DFT (PBEsol) gives Ba2NiB2O6 [C2/m] (remark: doubtful: two programs disagree under PBEsol) a theoretical electronic band gap of 0.68 eV.
OFR2 gives Zr5GaSn3 [P63/mcm] a density of states within about 0.4 eV of the Fermi energy of 0.636 states/eV per atom.
DFT (r2SCAN) gives a neutral Co self-interstitial in Rb2CoSe2 [Ibam] (30-atom cell) (remark: not the ground state) a theoretical maximum gap around the Fermi energy of 0.718 eV and a theoretical ε(lowest unoccupied) − ε(highest occupied) of 0.718 eV.
DFT (r2SCAN) gives a neutral Cu-on-Ge antisite in CuTiGe [P63mc] (36-atom cell) an avg. 1NN radial relaxation around the defect (+ outward, − inward) of -0.034 angstrom and a maximum displacement of a host atom from its unrelaxed position of 0.071 angstrom.
DFT (PBEsol) gives La2NiPtPd4B [I4mm] a ΔH_f of -0.68 eV per atom.
DFT (r2SCAN) gives the (110) facet of Ca2YAg [P4mm] (12.9 Å film) a mean NN distance of 3.210 angstrom, a height difference between the highest and lowest nuclei in the film of 10.64 angstrom and a minimum atomic pair distance r_min of 2.935 angstrom.
DFT (r2SCAN) predicts that a neutral Y-on-Sn antisite (site 2 of 2) in Y8Sn5Bi [I-4] (28-atom cell, from the pure elements) has a formation energy E_f of 4.09 eV.
DFT (PBEsol) gives Co4CuAg5Al4 [P-1] a volume per atom of 13.6 A^3/atom.
DFT (r2SCAN) predicts that Mg3Ga13 [Amm2] has a density of states within about 0.4 eV of the Fermi energy of 0.342 states/eV per atom.
HISS predicts that C replacing N (4-fold site) in Ba5NbN4F2 [Amm2] (1 in 16) has a density of states within about 0.4 eV of the Fermi energy of 0.161 states/eV per atom.
MACE-MPA-0 (machine-learned potential) predicts that a neutral Zr self-interstitial in SnZrO3 [R-3] (40-atom cell, from the pure elements) (remark: doubtful: it includes the strain energy of another functional's geometry) has a formation energy E_f of -1.21 eV.
r2SCAN+rVV10 predicts that the (110) facet of Zr4CoGa [P4/mcc] (9.2 Å film) (remark: doubtful: it includes the strain energy of another functional's geometry) has a specific surface energy of 1.98 J m-2.
DFT-LDA predicts that a two-dimensional (2D) nanosheet of Ta2Te2Se [C2/m] (2 layers) has a density of states within about 0.2 eV of the Fermi energy of 0.407 states/eV per atom.
PET-MAD-S 1.6 (machine-learned potential) gives CsTaSBr4 [C2] (remark: without LO-TO splitting) a highest Γ-point phonon frequency of 474 1/cm.
DFT (r2SCAN) gives Y3LuSi4 [Cm] a mean bond length at the Y site for 7-fold coordination of 2.993 angstrom and a mean bond length at the Lu site for 7-fold coordination of 2.982 angstrom.
DFT (PBEsol) predicts that a neutral Ge vacancy (site 4 of 4) in SnGe4 [C2/m] (30-atom cell, Sn-rich) (remark: doubtful: it relaxed to a cell whose proportions differ from the given one's by over 8%) has a formation energy E_f of 2.23 eV.
rev-vdW-DF2 gives Se replacing P in ordered InP0.25As0.75 [Pm] (1 in 4) (remark: doubtful: it includes the strain energy of another functional's geometry) a substitutional energy of -0.31 eV.
TM gives the (110) facet of MoPt2Si2Ge [Pmc21] (9.8 Å film) a density of states within about 0.2 eV of the Fermi energy of 0.394 states/eV per atom.
DFT (PBEsol) predicts that BaScSi [P4/nmm] has a volume per atom of 28.1 A^3/atom.
DFT (r2SCAN) gives the (11-20) facet of MnPtGe [P-6m2] (4.2 Å film) a specific surface energy of 1.24 J m-2.
DFT (r2SCAN) predicts that the (001) facet of Hf3CoGe2 [Pnma] (15.4 Å film) has a density of states within about 0.2 eV of the Fermi energy of 0.673 states/eV per atom.
SevenNet-0 (machine-learned potential) gives the (010) facet of Ag2PdO2 [Immm] (4.5 Å film) a specific surface energy of 0.56 J m-2.
DFT-LDA gives BaSrMg12Zn8 [P-6m2] (remark: doubtful: it includes the strain energy of another functional's geometry) an excess enthalpy over a mechanical mixture of P-6m2 BaMg6Zn4 and P-6m2 SrMg6Zn4 of -0.406 meV atom⁻¹.
r2SCAN+rVV10 gives In6P4SbAs [C222] a CBM effective mass of 0.04 m₀.
DFT (r2SCAN) predicts that a (11-20) film of FePt2Au (about 8 Å thick) has a net spin moment of 1.00 μB/atom.
DFT (PBEsol) gives Hf8B3C5 [I4/mmm] a volume per atom of 12.7 A^3/atom.
DFT (r2SCAN) gives a neutral P-on-Ga antisite (site 1 of 2) in InGa2AlP4 [Amm2] (32-atom cell) (remark: doubtful: the moment doesn't fit the electron count, so bands are partly filled on this k-mesh) a M_tot per cell of 0.663 μB and a largest on-site spin moment of 0.135 μB.
r2SCAN+rVV10 gives a neutral vacancy on the Ca sublattice in Ca2Ni3P4 [P-4m2] (36-atom cell, from the pure elements) a formation energy E_f of 3.99 eV.
PBEsol+DMFT predicts that a neutral vacancy on the O sublattice (next to 2 Ti and 1 W) in HfWTi2O8 [Cmmm] (24-atom cell) has a largest paramagnetic-state d-shell local moment at long times of 0.065 μB and a largest instantaneous d-shell moment m_inst of 1.238 μB.
HISS predicts that a slab model of the (100) surface of Sr2RhCuO6 (about 10 Å thick, with C for the outermost O) has a theoretical electronic band gap of 0.00 eV.
DFT (PBEsol) gives the (110) facet of MnRhCoZn [F-43m] (6.1 Å film) a workfunction of 4.78 eV.
r2SCAN+SOC predicts that a neutral vacancy on the Ag sublattice (site 3 of 4) in Ag7Cu2 [C2/m] (36-atom cell, Cu-rich) (remark: doubtful: it includes the strain energy of another functional's geometry) has a formation energy E_f of 1.03 eV.